{"compound": "cubic Fe21Al2B6", "space_group": "Fm-3m", "method": "r2SCAN meta-GGA", "volume [Å^3/atom]": 10}
{"compound": "rhombohedral CoMnN2", "space_group": "R-3m", "method": "r2SCAN meta-GGA", "volume [Å^3/atom]": 8}
{"compound": "hexagonal Zr2GaN", "space_group": "P63/mmc", "method": "derived from r2SCAN and from the RPA on formation and cohesion (on r2SCAN's orbitals)", "RPA–DFT formation energy discrepancy [eV/atom]": 0.049}
{"compound": "BaCaPb", "space_group": "Pnma", "method": "r2SCAN meta-GGA", "volume [Å^3/atom]": 39}
{"compound": "LiPN2", "space_group": "I-42d", "method": "AMSET (on r2SCAN's bands)", "μ_e in the photovoltaic cell [cm²/Vs]": 320.8, "hole mobility (μ_h) of the cell's absorber [cm²/Vs]": 63.4}
{"compound": "MnNi5", "space_group": "Cmmm", "method": "r2SCAN meta-GGA", "net spin moment [Bohr magnetons per atom]": 1.2}
{"compound": "hexagonal V2CAs(10-12) slab", "space_group": "P63/mmc", "method": "r2SCAN meta-GGA", "surface energy [J/m^2]": 1.8}
{"compound": "triclinic PdSeI2", "space_group": "P-1", "method": "optB86b-vdW", "volume [Å^3/atom]": 29}